Computed values

Compound & Symmetry & Method & Remark & Energy of mixing from TiS and CoS in the P63/mmc structure [meV/atom] \\
\hline
CoS3Ti2 & P6322, No. 182 & PET-OMat-S (machine-learned potential) & not the ground state; doubtful: the cell and its end members may not have kept one structure & 50.34 \\
CoS2Ti & P-31m, No. 162 & PBEsol+SOC & doubtful: it includes the strain energy of another functional's geometry & 137.6 \\